Relaxed structures from a DFT study of atomic Al adsorbed on Al-terminated Al3Ti(110) precovered with 5.7 Al(CH3) per nm²

They can include metastable forms and reference structures, such as a clean host or a free molecule. Learned potentials proposed many of the starting structures, and made any amorphous part.

A slab (Al74C8H24Ti18), relaxed in rev-vdW-DF2 with the first 48 atoms held:
124
Lattice="10.842 0 0 -2.7105 12.9145 0 0 0 25" pbc="T T F"
Al 1.355 2.152 6
Al 4.066 2.152 6
Al 6.776 2.152 6
Al 9.487 2.152 6
Al -1.355 6.457 6
Al 1.355 6.457 6
Al 4.066 6.457 6
Al 6.776 6.457 6
Al -1.355 10.762 6
Al 1.355 10.762 6
Al 4.066 10.762 6
Al 6.776 10.762 6
Al 0 0 7.355
Ti 2.711 0 7.355
Al 5.421 0 7.355
Ti 8.132 0 7.355
Ti 0 4.305 7.355
Al 2.71 4.305 7.355
Ti 5.421 4.305 7.355
Al 8.132 4.305 7.355
Al 0 8.61 7.355
Ti 2.711 8.61 7.355
Al 5.421 8.61 7.355
Ti 8.131 8.61 7.355
Al 1.355 2.152 8.71
Al 4.066 2.152 8.71
Al 6.776 2.152 8.71
Al 9.487 2.152 8.71
Al -1.355 6.457 8.71
Al 1.355 6.457 8.71
Al 4.066 6.457 8.71
Al 6.776 6.457 8.71
Al -1.355 10.762 8.71
Al 1.355 10.762 8.71
Al 4.066 10.762 8.71
Al 6.776 10.762 8.71
Ti 0 0 10.066
Al 2.711 0 10.066
Ti 5.421 0 10.066
Al 8.132 0 10.066
Al 0 4.305 10.066
Ti 2.71 4.305 10.066
Al 5.421 4.305 10.066
Ti 8.132 4.305 10.066
Ti 0 8.61 10.066
Al 2.711 8.61 10.066
Ti 5.421 8.61 10.066
Al 8.131 8.61 10.066
Al 1.351 2.147 11.415
Al 4.069 2.148 11.419
Al 6.775 2.154 11.398
Al 9.488 2.152 11.407
Al -1.352 6.454 11.391
Al 1.354 6.453 11.398
Al 4.073 6.476 11.437
Al 6.77 6.478 11.438
Al -1.354 10.756 11.378
Al 1.354 10.762 11.373
Al 4.066 10.755 11.436
Al 6.773 10.751 11.442
Al 2.721 4.301 12.681
Al 8.12 4.311 12.675
Ti 2.686 8.601 12.741
Ti 8.156 8.609 12.739
Ti 8.126 0.002 12.789
Ti 5.422 4.302 12.838
Ti 0.006 12.91 12.795
Ti 0.002 4.293 12.946
Al -0.005 8.645 12.876
Al 5.428 8.671 12.857
Al 8.131 12.834 12.87
Al 2.715 12.867 12.927
Al 9.489 2.064 14.04
Al 6.787 2.182 14.037
Al 1.339 6.546 14.026
Al -1.336 6.552 14.02
Al -1.355 10.713 14.006
Al 1.356 10.674 13.988
Al 1.346 2.079 14.065
Al 4.088 2.216 14.076
Al 4.036 6.459 14.138
Al 6.816 6.462 14.137
Al 4.032 10.676 14.191
Al 6.793 10.749 14.221
Al 2.409 4.304 15.245
Al 8.468 4.308 15.224
Al 5.245 12.777 15.409
Al 0.254 12.897 15.372
Al 3.131 8.536 15.575
Al 7.71 8.568 15.556
Al 5.426 7.152 16.333
Al 5.427 9.889 16.442
H -0.925 8.167 16.911
C 8.925 8.586 17.138
H 1.205 9.382 17.118
H 7.319 1.538 17.245
C 2.365 4.29 17.226
C 8.512 4.323 17.204
C 1.945 8.568 17.18
C 7.698 0.504 17.266
H 1.387 7.623 17.288
C 0.499 12.835 17.325
H 1.396 3.874 17.546
H -1.77 9.621 17.491
H 9.249 3.585 17.556
H 3.169 3.662 17.638
H 7.533 4.074 17.635
H 2.467 5.305 17.637
H 8.809 5.319 17.566
H 1.572 12.888 17.572
H 8.65 0.508 17.821
H 2.708 0.767 17.821
H 0.101 11.901 17.752
H 4.276 12.799 17.829
H 5.317 5.12 17.945
H 8.494 8.013 17.975
C 5.426 6.207 18.077
H 2.534 8.716 18.099
C 5.455 10.258 18.4
H 6.362 6.391 18.626
H 4.589 6.554 18.703
H 6.199 11.022 18.669
H 4.473 10.591 18.77
H 5.718 9.331 18.935
